Simulation summary

[r2SCAN+rVV10] LiInO2 (space group I41/amd): hole mass (harmonic mean over directions) = 0.947 m_e
[r2SCAN] ψ-Au3In2: density of states within about 0.2 eV of the Fermi level = 0.262 states/eV per atom
[r2SCAN] RhPtO4 (space group Pmmm): density of states within about 0.4 eV of the Fermi level = 0.512 states/eV per atom
[PET-OMAD-S (machine-learned potential)] orthorhombic ordered Hf0.25Ti0.75O2 (space group C222), -1.2% axial strain in the [010] direction: volume = 11.9 Å³ per atom
[rev-vdW-DF2] WSbI (space group P-6m2): volume = 24.1 Å³ per atom
[PBEsol] VReS4, sheet: electron affinity = 4.40 eV
[PET-OMat-S (machine-learned potential)] rhombohedral TlAsS2 (space group R-3m) (remark: without LO-TO splitting): highest zone-center phonon = 251 cm⁻¹
[PBEsol] SnSiO4 (space group P-421m): elastic constant C33 = 550.9 GPa, elastic constant C44 = 125.1 GPa, Poisson's ratio (Hill average) = 0.263, longitudinal speed of sound in a polycrystal = 8.237 km/s, transverse speed of sound in a polycrystal = 4.674 km/s, elastic Debye temperature = 720.9 K